HfZrO4 (space group Pc, no. 7), Cu(Hf) center, total magnetic moment 4 μB for q = +1 and 3 μB for q = 0; DD-r2SCAN + one-dimensional multiphonon theory with HSE06 coupling (remark: one charge is never the lowest (negative U); the same atoms are lower as another defect; the spin is unsure; the host also self-traps holes; such values missed their lab check badly, and real capture can be far faster); direct multiphonon hole capture cross-section at room temperature, charge state 0: 3e-15 cm²
gas-phase reaction SiMe3(NHSiMe3) + HF → SiMe3F + SiMe3(NH2); ωB97M-V//PBE0-D3(BJ) (remark: not checked against measurements); heat of reaction at 298 K (ΔH, negative if exothermic): -79.9 kJ/mol; Gibbs free energy change of the reaction at 298 K and 1 bar: -90 kJ/mol; Gibbs free energy change of the reaction at 500 K and 1 bar: -98 kJ/mol; Gibbs free energy change of the reaction at 700 K and 1 bar: -107 kJ/mol